## amorphous InGaZnO4 generated with a cooling rate of 270 K/ps, O atom (bonded to 1 In, 1 Ga and 1 Zn; 3.67 Å from the defect) at an O vacancy holding one H (charge +1; as H on metal; the missing O was bonded to 2 In and 2 Zn; nearest metals In at 1.9 Å, In at 2.4 Å, Zn at 2.8 Å, Zn at 2.8 Å and Zn at 3.0 Å)
HSE06 on r2SCAN geometries results
remark: such values missed their lab check; a learned potential made the glass
quadrupole coupling C_Q of ¹⁷O: 5.24 MHz